Q: What does DFT (r2SCAN) give for a neutral Se interstitial in Zr5Sb3Se (P63/mcm) (36-atom cell)?
A: The D(E) averaged from about 0.4 eV below to about 0.4 eV above E_F is 0.535 states/eV per atom.

Task: estimate the MS0 result for Sn_Te in 1T-HfTe2 (1 in 18).
Answer: D(E) averaged from about 0.4 eV below to about 0.4 eV above E_F 0.334 states/eV per atom

Q: What does DFT (LDA) give for neutral Ni_Ru in Al4 Ni1 Pt2 Ru1 (No. 139) (32-atom cell)?
A: The D(E) averaged from about 0.4 eV below to about 0.4 eV above E_F is 0.384 states/eV per atom.

Q: What does DFT-PBEsol give for Pb_Sn (site 3 of 8) in Ge7 Si1 Sn8 (No. 1) (1 in 16)?
A: The D(E) averaged from about 0.4 eV below to about 0.4 eV above E_F is 0.145 states/eV per atom.

Task: estimate the DFT-PBEsol result for a neutral B interstitial in Y8Bi3SbTe4 (R-3m) (32-atom cell).
Answer: D(E) averaged from about 0.4 eV below to about 0.4 eV above E_F 0.402 states/eV per atom

Task: estimate the DFT (r2SCAN) result for N1 Zn1 Zr6 (No. 2).
Answer: D(E) averaged from about 0.4 eV below to about 0.4 eV above E_F 0.769 states/eV per atom

Task: estimate the HSE12s result for N_S in S4 Ti5 (No. 87) (1 in 12).
Answer: D(E) averaged from about 0.4 eV below to about 0.4 eV above E_F 0.476 states/eV per atom

Task: estimate the hybrid DFT (HSE06) result for Ga1 Pt1 Sr1 (No. 194).
Answer: D(E) averaged from about 0.4 eV below to about 0.4 eV above E_F 0.489 states/eV per atom